Calculated properties

HSE06+D3 run on iodine(V) fluoride [Cmc2_1, orthorhombic], +3% equibiaxial strain in (001) finished: calculated smallest direct gap = 6.624 eV, energy relative to the unstrained cell = 0.244 meV/atom, mean in-plane stress, positive in tension = 0.359 GPa
PET-MAD-S 1.6 (machine-learned potential) run on BaPbCl4 [P4/mmm] finished: lowest optical phonon at the zone centre (negative if imaginary) = 28.67 cm⁻¹
MACE-MPA-0 (machine-learned potential) run on Fe3GaZn2 [P4/mmm, tetragonal] finished: lowest optical phonon at the zone centre (negative if imaginary) = 122.9 cm⁻¹
HSE06 run on niobium(IV) carbide [F-43m, cubic] finished: calculated band gap = 0.00 eV; vs observed: NbC (NaCl type, Fm-3m): band gap 0 eV (a metal, no gap)
r2SCAN+D3(BJ) run on C20H16Br2 [P-1, triclinic], -1.6% equibiaxial strain in (001) finished: calculated band gap = 3.20 eV
GFN1-xTB (tight binding) run on CoNiSi [Pnma, orthorhombic], at p = 20 GPa (remark: doubtful: it relaxed to a cell whose proportions differ from the given one's by over 8%) finished: volume = 10.1 Å³/atom
PET-OMat-S (machine-learned potential) run on HfTaO4 [C2/m] finished: bulk modulus = 181 GPa
TASK run on Sn2Pb2SSe3 [P3m1, trigonal], at p = 3 GPa finished: mean electron mass = 0.20 m_e
HSE06+D3 run on C6H9NO4S [P2_1/c, monoclinic] finished: lattice constant a = 10.13 Å, lattice constant b = 7.029 Å, lattice constant c = 11.37 Å, density = 1.592 g/cm³, mean distance to the nearest neighbour = 1.158 Å, β of the conventional cell = 99.82 °
LDA run on β-tetrathiafulvalene (C6H4S4), at p = 0.5 GPa (remark: doubtful) finished: mean electron mass = 3.38 m_e
MS-B86bl run on Cd3PtGa3Ge2 [P-62m, hexagonal], at p = 3 GPa (remark: doubtful) finished: density of states within about 0.2 eV of the Fermi level = 0.415 states/eV per atom
r2SCAN+D3(BJ) run on TiMo3S6Te2 [P3m1, trigonal], +0.8% equibiaxial strain in (0001) finished: lattice constant a = 3.323 Å, lattice constant c = 25.09 Å, density = 5.420 g/cm³, mean distance to the nearest neighbour = 2.472 Å, shortest distance from Te to its first shell of neighbours = 2.705 Å, longest distance from Te to its first shell of neighbours = 2.710 Å
PBEsol+DMFT run on FeNi3Ag [Cmcm, orthorhombic] finished: largest lasting moment of a d shell in the paramagnet = 2.625 μB, largest instantaneous moment of a d shell = 2.797 μB
GGA-PBEsol run on Ba2CoB2O6 [R-3m], +3.6% biaxial strain in the (0001) plane finished: net moment = 0.27 μB/atom
GGA-PBEsol run on K3CeP2S8 [P21/c] finished: largest spin moment on one atom = 0.925 μB
HSE06 run on Sc2Se2Te [Immm] finished: mean electron mass = 0.52 m_e